Crystal & Space group & Case & Functional & Remark & Result & observed \\
\hline
AlCo$_{2}$Si & #123 & - & DFT (r2SCAN) & - & lattice parameter a 3.930 Å; c 2.801 Å; theoretical density 6.636 g/cm³; ⟨d$_{NN}$⟩ 2.413 Å & - \\
AuPtRhZr & #47 & - & PET-OMAD-S (machine-learned potential) & - & frequency of the lowest Γ-point optical mode (negative values denote imaginary frequencies) 104.3 cm^-1 & - \\
As4Se3 & R-3m & - & rev-vdW-DF2 & - & frequency of the lowest Γ-point optical mode (negative values denote imaginary frequencies) 36.87 cm^-1 & - \\
Mg2H2O3 & P-3m1 & -1% uniaxial strain along [11-20] & r²SCAN+D3(BJ) & - & frequency of the lowest Γ-point optical mode (negative values denote imaginary frequencies) 152.4 cm^-1 & - \\
AgAlS$_{4}$Si & #82 & - & DD-RSH-CAM & - & calculated electronic band gap 4.4 eV & - \\
As$_{3}$GaIn$_{6}$P$_{4}$ & #160 & - & SevenNet-l3i5 (machine-learned potential) & - & frequency of the lowest Γ-point optical mode (negative values denote imaginary frequencies) 29.91 cm^-1 & - \\
Mo$_{4}$Rh & #166 & - & hybrid DFT (HSE06) & - & calculated electronic band gap 0.0 eV & Mo0.8Rh0.2 (alloy): band gap = 0 eV (a metal, no gap) \\
Pb3MgSe2Te2 & R3m & - & OFR2 & - & atomic volume 29 Å³/atom & - \\
As$_{2}$B$_{3}$Sb & #44 & under uniaxial strain of +3% in the [010] direction & DFT (PBEsol) & - & strain energy E$_{s}$ 10.56 meV atom⁻¹; uniaxial stress σ (positive in tension) 7.406 GPa & - \\
Nb$_{2}$Ta & #12 & - & MS1 & - & heat of formation 0.0 eV atom⁻¹ & - \\
Br$_{6}$NiPt & #148 & - & DFT (r2SCAN) & not the ground state & magnetization M 0.2 μ_B/atom & - \\
PdSnTi$_{6}$ & #200 & - & DFT (PBEsol) & without LO-TO splitting & maximum zone-center phonon frequency (no LO-TO splitting) 319 cm^-1 & - \\